{"compound": "Bi2Te", "space_group": "P-3m1", "method": "r2SCAN+rVV10", "reflectance (450 nm) [%]": 74, "reflectance (550 nm) [%]": 72, "reflectance (633 nm) [%]": 67, "reflectance (650 nm) [%]": 66}
{"compound": "B2 MgSc", "space_group": "Pm3̄m, #221", "method": "DFT (r2SCAN)", "reflectance (450 nm) [%]": 55, "reflectance (550 nm) [%]": 58, "reflectance (633 nm) [%]": 55, "reflectance (650 nm) [%]": 55}
{"compound": "Y4C5", "space_group": "Pbam", "method": "DFT (r2SCAN)", "reflectance (450 nm) [%]": 30, "reflectance (550 nm) [%]": 30, "reflectance (633 nm) [%]": 32, "reflectance (650 nm) [%]": 34}
{"compound": "CsCl-type CdGd", "space_group": "Pm3̄m, #221", "method": "DFT (r2SCAN)", "reflectance (450 nm) [%]": 43, "reflectance (550 nm) [%]": 54, "reflectance (633 nm) [%]": 57, "reflectance (650 nm) [%]": 56}
{"compound": "Sc₂Si₃", "space_group": "Fdd2, #43", "method": "DFT (r2SCAN)", "reflectance (450 nm) [%]": 54, "reflectance (550 nm) [%]": 56, "reflectance (633 nm) [%]": 57, "reflectance (650 nm) [%]": 57}
{"compound": "Au₂BiGe₂", "space_group": "I4/mmm, #139", "method": "DFT (r2SCAN)", "reflectance (450 nm) [%]": 74, "reflectance (550 nm) [%]": 76, "reflectance (633 nm) [%]": 72, "reflectance (650 nm) [%]": 71}
{"compound": "AgIn₃Pt₂Y₃", "space_group": "P6̄2m, #189", "method": "DFT (r2SCAN)", "reflectance (450 nm) [%]": 47, "reflectance (550 nm) [%]": 54, "reflectance (633 nm) [%]": 53, "reflectance (650 nm) [%]": 54}
{"compound": "AgAu₄Ba₂Si₃", "space_group": "P4̄m2, #115", "method": "DFT (r2SCAN)", "reflectance (450 nm) [%]": 50, "reflectance (550 nm) [%]": 58, "reflectance (633 nm) [%]": 54, "reflectance (650 nm) [%]": 54}
{"compound": "Al₂La₃Si₄", "space_group": "C2/m, #12", "method": "DFT (r2SCAN)", "reflectance (450 nm) [%]": 40, "reflectance (550 nm) [%]": 50, "reflectance (633 nm) [%]": 58, "reflectance (650 nm) [%]": 59}
{"compound": "RaRh4O8", "space_group": "R-3m", "method": "DFT (r2SCAN)", "reflectance (450 nm) [%]": 27, "reflectance (550 nm) [%]": 19, "reflectance (633 nm) [%]": 14, "reflectance (650 nm) [%]": 14}
{"compound": "AlCCrY₂", "space_group": "P4/mmm, #123", "method": "DFT (r2SCAN)", "reflectance (450 nm) [%]": 43, "reflectance (550 nm) [%]": 50, "reflectance (633 nm) [%]": 49, "reflectance (650 nm) [%]": 48}
{"compound": "CoGa₂La₅", "space_group": "Pbam, #55", "method": "DFT (r2SCAN)", "reflectance (450 nm) [%]": 60, "reflectance (550 nm) [%]": 57, "reflectance (633 nm) [%]": 55, "reflectance (650 nm) [%]": 56}
{"compound": "La₃Mg₄", "space_group": "I4/mmm, #139", "method": "DFT (r2SCAN)", "reflectance (450 nm) [%]": 66, "reflectance (550 nm) [%]": 71, "reflectance (633 nm) [%]": 69, "reflectance (650 nm) [%]": 69}
{"compound": "Ca8As5S", "space_group": "I-4", "method": "r2SCAN+rVV10", "reflectance (450 nm) [%]": 35, "reflectance (550 nm) [%]": 27, "reflectance (633 nm) [%]": 22, "reflectance (650 nm) [%]": 21}
{"compound": "ordered Zr₀.₅Ti₀.₅Ga₃", "space_group": "P4/mmm, #123", "method": "DFT (r2SCAN)", "reflectance (450 nm) [%]": 57, "reflectance (550 nm) [%]": 52, "reflectance (633 nm) [%]": 54, "reflectance (650 nm) [%]": 55}
{"compound": "AsCa₂Pt₄Si₃", "space_group": "P4̄m2, #115", "method": "DFT (r2SCAN)", "reflectance (450 nm) [%]": 50, "reflectance (550 nm) [%]": 56, "reflectance (633 nm) [%]": 64, "reflectance (650 nm) [%]": 65}
{"compound": "Ga₃Tb", "space_group": "P6₃/mmc, #194", "method": "DFT (r2SCAN)", "reflectance (450 nm) [%]": 66, "reflectance (550 nm) [%]": 67, "reflectance (633 nm) [%]": 65, "reflectance (650 nm) [%]": 65}
{"compound": "As₂CaSn₂Sr", "space_group": "P4mm, #99", "method": "r2SCAN+rVV10", "reflectance (450 nm) [%]": 34, "reflectance (550 nm) [%]": 43, "reflectance (633 nm) [%]": 46, "reflectance (650 nm) [%]": 45}
{"compound": "Cu₅Pt₆Sn", "space_group": "Immm, #71", "method": "DFT (r2SCAN)", "reflectance (450 nm) [%]": 57, "reflectance (550 nm) [%]": 56, "reflectance (633 nm) [%]": 57, "reflectance (650 nm) [%]": 57}
{"compound": "BaCaPdSi3", "space_group": "Fmmm", "method": "DFT (r2SCAN)", "reflectance (450 nm) [%]": 37, "reflectance (550 nm) [%]": 35, "reflectance (633 nm) [%]": 41, "reflectance (650 nm) [%]": 42}
{"compound": "Ir4ZnAl3", "space_group": "R-3m", "method": "DFT (r2SCAN)", "reflectance (450 nm) [%]": 41, "reflectance (550 nm) [%]": 45, "reflectance (633 nm) [%]": 47, "reflectance (650 nm) [%]": 48}
{"compound": "Al₁₁Ni₄", "space_group": "P1̄, #2", "method": "DFT (r2SCAN)", "reflectance (450 nm) [%]": 61, "reflectance (550 nm) [%]": 65, "reflectance (633 nm) [%]": 66, "reflectance (650 nm) [%]": 67}
{"compound": "AgCu₂SeTe", "space_group": "P2₁/m, #11", "method": "DFT (r2SCAN)", "reflectance (450 nm) [%]": 30, "reflectance (550 nm) [%]": 23, "reflectance (633 nm) [%]": 13, "reflectance (650 nm) [%]": 11}
{"compound": "Y3PtIn3Sn2", "space_group": "P-62m", "method": "DFT (r2SCAN)", "reflectance (450 nm) [%]": 52, "reflectance (550 nm) [%]": 53, "reflectance (633 nm) [%]": 52, "reflectance (650 nm) [%]": 52}
{"compound": "ZrNb2Ga4", "space_group": "I4/mmm", "method": "DFT (r2SCAN)", "reflectance (450 nm) [%]": 52, "reflectance (550 nm) [%]": 45, "reflectance (633 nm) [%]": 50, "reflectance (650 nm) [%]": 51}
{"compound": "BaNi2In", "space_group": "P63/mmc", "method": "DFT (r2SCAN)", "reflectance (450 nm) [%]": 55, "reflectance (550 nm) [%]": 49, "reflectance (633 nm) [%]": 47, "reflectance (650 nm) [%]": 48}
{"compound": "Ag₅Ba₂Ga₅", "space_group": "Amm2, #38", "method": "DFT (r2SCAN)", "reflectance (450 nm) [%]": 58, "reflectance (550 nm) [%]": 59, "reflectance (633 nm) [%]": 61, "reflectance (650 nm) [%]": 61}
{"compound": "Ba₆FNSn₂", "space_group": "Fm3̄m, #225", "method": "r2SCAN+rVV10", "reflectance (450 nm) [%]": 34, "reflectance (550 nm) [%]": 38, "reflectance (633 nm) [%]": 40, "reflectance (650 nm) [%]": 39}
{"compound": "Ba₃Bi₂O₉Sc", "space_group": "P3̄m1, #164", "method": "DFT (r2SCAN)", "reflectance (450 nm) [%]": 16, "reflectance (550 nm) [%]": 18, "reflectance (633 nm) [%]": 14, "reflectance (650 nm) [%]": 14}
{"compound": "GaInLa₂Ni₄", "space_group": "P3̄m1, #164", "method": "DFT (r2SCAN)", "reflectance (450 nm) [%]": 44, "reflectance (550 nm) [%]": 54, "reflectance (633 nm) [%]": 57, "reflectance (650 nm) [%]": 56}
{"compound": "Al₂CLa₆O", "space_group": "Fm3̄m, #225", "method": "DFT (r2SCAN)", "reflectance (450 nm) [%]": 51, "reflectance (550 nm) [%]": 50, "reflectance (633 nm) [%]": 61, "reflectance (650 nm) [%]": 62}
{"compound": "InPt₄Sn₃Y₂", "space_group": "P4̄m2, #115", "method": "DFT (r2SCAN)", "reflectance (450 nm) [%]": 38, "reflectance (550 nm) [%]": 42, "reflectance (633 nm) [%]": 52, "reflectance (650 nm) [%]": 53}